DD-PBE0+SOC run on pyrite-type GeN2 finished: theoretical largest Eg near the Fermi energy = 3.826 eV, theoretical E_gap (HOMO-LUMO) = 3.826 eV
LDA run on InAsS3 in Pnma, Si substituting for As, 1 in 8 finished: theoretical largest Eg near the Fermi energy = 0.562 eV, theoretical E_gap (HOMO-LUMO) = 0.000 eV